First-principles data

The band of the umbrella of CH3 bonded to N (3 modes per cell) at the reacting site after the step O-H* + Hf(NEtMe)4 → O-Hf(NEtMe)3* + HNEtMe on Si(100)-(2×1) surface made up of H–Si–Si–OH dimers with all OH groups on one side of the row (1.2 nm² cell) was studied in rev-vdW-DF2 (remark: the product may have lower forms), where its intensity-weighted mean harmonic frequency equals 1401 cm^-1.
The reaction OH* + pyrrole → NC4H4* + H2O on non-crystalline Al2O3 with 7.2 surface OH groups per square nanometer (1.11 nm² cell, gas at 10 Pa) was studied in transition-state theory on r2SCAN+rVV10 (remark: not checked against measurements; one patch of a glass that a learned potential made; other bonds change too; the slab has a lower form), where its Arrhenius desorption energy E_des of the gaseous product, T = 250 °C equals 1.01 eV, its log10 of the prefactor of desorption of the gaseous product in s⁻¹ at 250 °C equals 16.4 and its base-10 logarithm of the product desorption rate constant in s⁻¹ at 250 °C equals 6.7.
An O atom (bonded to 1 In and 3 Zn; 3.17 Å from the defect) at an O vacancy holding one H (charge +1; as H on metal; the missing O was bonded to 2 In and 1 Ga; nearest metals Ga at 1.9 Å, In at 2.3 Å, In at 2.6 Å, Zn at 2.8 Å and In at 3.1 Å) in a-InGaZnO4 obtained at a quenching rate of 270 K ps⁻¹ was studied in LAK on r2SCAN geometries (remark: such values missed their lab check; a learned potential made the glass; the sign means little, as η is near 1), where its ¹⁷O QCC (C_Q) equals -2.33 MHz.
Ta(HCl)(NH)Cl4* → Ta(NH)Cl4* + HCl* on the N-terminated ε-TaN(10-11) surface was studied in rev-vdW-DF2 (remark: a lower path, on which other bonds change too, may exist; a reactant or product has no intact minimum; further bonds break past the saddle), where its Ta-Cl separation at the saddle point for the dissociating bond equals 3.95 Å, its modulus of the imaginary harmonic frequency of the transition structure on a rigid slab equals 32 cm^-1, its net charge on the adsorbate at the saddle point (Bader partitioning) equals -1.47 e and its zero-point energy correction to the forward activation energy equals 0.01 eV.
the removal of one oxygen atom from an isolated TaO(NH2) molecule to leave Ta(NH2) was studied in CCSD(T)//ωB97X-D3(BJ) (remark: not checked against measurements), where its bond dissociation energy at 0 K equals 8.13 eV.
Within TASK, V_O + N near the interface of a-Al2O3 on a-InGaZn4O7 (0.2 Å into the amorphous InGaZn4O7 from interface 2) (remark: one site in one model; a metastable level in HSE06; the glass itself may hold the carrier; the same calculation in HSE06 missed its lab check) is found to have a defect level (+2/+1) above E_V of a-InGaZn4O7 of 1.57 eV, a defect level (+1/0) above E_V of a-InGaZn4O7 of 0.00 eV and a defect level (0/-1) above E_V of a-InGaZn4O7 of 0.74 eV.
Within scalar-relativistic MP2, an isolated pair of neutral Si and Ge atoms (lowest electronic state found, relative to the separate atoms) (remark: not checked against measurements) is found to have an interaction potential at an internuclear distance of 0.2 Å of 8531.3 eV, an interaction potential at an internuclear distance of 0.25 Å of 5341.2 eV, an interaction potential at an internuclear distance of 0.3 Å of 3484.0 eV, an interaction potential at an internuclear distance of 0.35 Å of 2348.3 eV, an interaction potential at an internuclear distance of 0.4 Å of 1642.3 eV and an interaction potential at an internuclear distance of 0.45 Å of 1190.2 eV.
Within r2SCAN meta-GGA, a free-standing 3.02 nm thick (0001) film of Os (space group P63/mmc) (14 atomic layers, 300 K, current along [11-20]) (remark: not checked against measurements) is found to have a ballistic conductance per width G/W at -0.2 eV relative to the Fermi level of 48.6 G₀/nm, a ballistic conductance per width G/W at -0.1 eV relative to the Fermi level of 47.1 G₀/nm, a ballistic conductance per width G/W at +0.1 eV relative to the Fermi level of 48.7 G₀/nm and a ballistic conductance per width G/W at +0.2 eV relative to the Fermi level of 50.1 G₀/nm.
uncoated, contaminant-free fcc Cu(211) with an atomically flat surface (primitive surface cell) was studied in LAK + Boltzmann transport (remark: the same calculation in r2SCAN missed its lab check), where its non-specularity 1 − p of electron scattering (0 if specular) equals 0.396, its resistivity increase due to surface scattering times film thickness, per surface, for thick films, averaged over the direction of current flow equals 4.75 μΩ cm nm, its resistivity increase due to surface scattering times film thickness, per surface, for thick films carrying current along [01-1] equals 3.83 μΩ cm nm, its resistivity increase due to surface scattering times film thickness, per surface, for thick films carrying current along [1-1-1] equals 5.68 μΩ cm nm, its fraction of drift momentum lost in electron scattering, 1 - p, before relaxation (0 if specular) equals 0.411 and its thickness-normalized surface resistivity contribution, Δρ·t per surface, thick film, hypothetical perfectly diffuse surface equals 12.02 μΩ cm nm.
Within ωB97X-D3(BJ), the transition state for HfCl4 + Si(NH2)4 → Hf(NHSi(NH2)3)Cl3 + HCl in the gas phase (singlet path; second reactant: a molecular model of an amino group; surface modeled: silicon nitride) (remark: another of the model's groups binds in the highest saddle, which may lie too low) is found to have a distance between the H and Cl atoms of the bond being made of 1.34 Å and a MBO of the forming H–Cl bond of 0.82.
Within scalar-relativistic PBE0, the isolated neutral F–Ti diatomic system (lowest electronic state found, head-on collision, by centre-of-mass energy) (remark: not checked against measurements) is found to have a closest-approach distance at 1 eV of 1.295 Å, a closest-approach distance at 3 eV of 1.253 Å, a closest-approach distance at 10 eV of 1.148 Å, a closest-approach distance at 30 eV of 0.981 Å, a closest-approach distance at 100 eV of 0.754 Å and a closest-approach distance at 300 eV of 0.569 Å.
Within detailed balance with unit sticking on r2SCAN+rVV10//rev-vdW-DF2, CO2 surface species on an Al3Ta(110) slab with aluminum termination (remark: the same calculation in rev-vdW-DF2 missed its lab check on binding energies) is found to have a log10 of the thermal desorption rate constant k_des in s⁻¹ at 200 °C of 5.7, a log10 of the thermal desorption rate constant k_des in s⁻¹ at 300 °C of 7.6 and a log10 of the thermal desorption rate constant k_des in s⁻¹ at 400 °C of 8.9.